First-principles data

optB88-vdW run on Al₂Ga₂PN₃ [#42] (remark: doubtful: it includes the strain energy of another functional's geometry) finished: GaAlP₂–GaAlN₂ mixing energy (P-4m2 endmembers as reference) = 176.1 meV per atom